## alpha-quartz SiO2, germanium substituting for silicon adjacent to phosphorus substituting for silicon (Ge_Si–P_Si), charge +1
r2SCAN meta-GGA results
Bader charge of O (one atom 4.7 Å from the defect's centre): -1.63 e

## hydroxylated (-111) face of monoclinic-phase HfO2 bearing 2.3 terminal and 2.3 bridging OH groups per square nanometer, O atom (in C3H9HfNO; bonded to H and Hf, and to Hf of the surface) of the adsorbed product of the step (O)2Hf(NEtMe)2* + H2O → (O)2Hf(NEtMe)(OH)* + HNEtMe (earlier: Hf(NEtMe)4 binds at O-H and loses NEtMe as HNEtMe, then the grafted group loses NEtMe as HNEtMe to another O-H), coverage 0.76 per nm²
r²SCAN on r²SCAN+rVV10 geometries results
remark: the product may have lower forms
Bader charge of O (ground state): -1.31 e
Bader charge of O (with the core hole, counting its charge): -0.85 e
adsorbate's gain of Bader electrons with the core hole (which overstates the charge transfer): 0.24

## α-Al2O3, germanium substituting for aluminum adjacent to interstitial oxygen (Ge_Al–O_i), charge -3
r2SCAN meta-GGA results
Bader charge of O (one atom 3.8 Å from the defect's centre): -1.68 e
Bader charge of O (one atom 3.9 Å from the defect's centre): -1.64 e
Bader charge of O (mean over 2 atoms 4.6 Å from the defect's centre): -1.65 e